Simulation summary

| Formula | Symmetry | Case | Theory | Remark | Work function φ [eV] |
|---|---|---|---|---|---|
| Au5Ta | #38 | (010) surface plane, 4.2 Å film | r2SCAN | - | 4.86 |
| CaCu2Si | R-3m | (10-10) surface, 7.1 Å film | LDA | - | 4.07 |
| YZnSn2 | P4/nmm | (100) surface, 8.6 Å film | HSEsol | - | 3.97 |
| BiSn2Au6 | #15 | (001) surface plane, 3.5 Å film | vdW-DF2 | doubtful | 4.69 |
| CrW2 | - | (101)-cut slab, about 12 Å thick ({310} on the underlying cubic axes), with Mo for the outermost W | r2SCAN | - | 3.53 |
| Nb2HfSb | #63 | (001) surface plane, 3.6 Å film | r2SCAN+SOC | - | 3.62 |
| Ir2Si | #62 | (010) surface plane, 4.0 Å film | r2SCAN | - | 5.16 |
| MgHfPtPd | F-43m | (110) surface, 4.6 Å film | HISS | - | 3.90 |
| SrMgAg | - | (100) film, about 8 Å thick (on the ordered crystal's own axes), with Pt for the outermost Ag | MGGAC | - | 3.43 |
| Sn2NbS6 | - | 2D sheet | r2SCAN+D3(BJ)-ATM | - | 6.12 |
| ordered CoGe0.2Si0.8 | #83 | (110) surface plane, 13.6 Å film | r2SCAN | - | 4.65 |
| Ir2Ta | - | (010)-cut slab, about 12 Å thick, with Au for the outermost Ir | MS-B86bl | - | 4.62 |
| ordered Ba0.5Sr1.5Zn | #12 | (110) surface plane, 8.6 Å film | r2SCAN | - | 2.55 |
| LuH2Br | - | neutral Br vacancy in a sheet, 32-atom cell | LDA | doubtful | 4.09 |
| MnCu4Te4 | #121 | (001) surface plane, 5.9 Å film | HSE06 | - | 4.94 |
| CuY3Mg3Ge2 | #189 | (10-10) surface plane, 6.2 Å film | r2SCAN | - | 3.09 |
| GaAu2MgBa | #119 | (100) surface plane, 4.4 Å film | r2SCAN+SOC | - | 2.62 |
| ScY3Mg2 | #123 | (101) surface plane, 13.9 Å film | PBEsol | doubtful: the cells may differ in a second way, such as a distortion that only some of them made, so their differences needn't come from the stated change | 3.27 |
| In2Zn4Zr3 | #12 | (010) surface plane, 8.8 Å film | SG4 | - | 4.23 |
| AlZnCuPd | #99 | (110) surface plane, 10.7 Å film | PBEsol | - | 4.77 |
| NiIr3 | #187 | (11-20) surface plane, 8.1 Å film | r2SCAN+SOC | - | 4.89 |
| B2 TlLi | - | (110) surface plane, 12.1 Å film | HSE06 | - | 3.58 |
| Cu3NiPt | #44 | (010) surface plane, 5.3 Å film | r2SCAN+rVV10 | - | 4.96 |
| Ti2WCu4Al | P21/m | (010) surface, 8.3 Å film | PBEsol | - | 3.97 |
| HgSnS2 | #2 | (010) surface plane, 10.4 Å film | HSE06 | - | 5.23 |
| Sn6CuLa2 | #38 | (010) surface plane, 4.5 Å film | HSE06 | - | 4.29 |
| dihafnium selenide (Hf2Se) | - | (0001)-cut slab, about 12 Å thick | HSE06 | - | 4.11 |
| RhWNb6 | #139 | (100) surface plane, 11.4 Å film | HSE12 | - | 4.43 |
| AlCuNiCo | #216 | (110) surface plane, 4.0 Å film | r2SCAN+SOC | doubtful | 4.61 |
| Pt2ZnGa2 | - | (100) film, about 14 Å thick (on the ordered crystal's own axes), with Sn for the outermost Ga | HSE06 | - | 4.83 |
| ZrTiSe2Te2 | Pm | sheet, 1 layer | rVV10 | - | 5.14 |
| Ta2NiSe6 | - | Se-site P (site 2 of 3) in a sheet, 1 in 18 | r2SCAN | doubtful | 5.48 |